First-principles data

r²SCAN+rVV10 gives adsorbed CF2 on fluorinated bixbyite-phase In2O3(111) with an F density of 10.1 nm⁻² (adsorbed without dissociation, 0.56/nm²) (remark: electrons probably enter the slab's conduction band, so it's sensitive to the cell and method; a lower structure may have been missed; one of several forms of this termination) a shortest C(adsorbate)-F(surface) bond length of 1.40 angstrom, a shortest C(adsorbate)-O(surface) bond length of 1.33 angstrom and a largest change in d(C–F) from the free to the adsorbed molecule of 0.026 angstrom.